DFT results

glassy InGaZnO4, O atom (bonded to 1 In, 1 Ga and 1 Zn; 3.03 Å from the defect) at an O vacancy holding one H (charge +1; as H on metal; the missing O was bonded to 1 In and 3 Zn; nearest metals Zn at 1.9 Å, Zn at 2.0 Å, In at 2.0 Å, Zn at 2.8 Å and Zn at 3.3 Å) by r²SCAN (remark: such values missed their lab check; a learned potential made the glass; includes a lasting rearrangement of the glass) -> ¹⁷O quadrupole coupling constant (C_Q) 4.23 MHz, electric-field-gradient (EFG) asymmetry η 0.80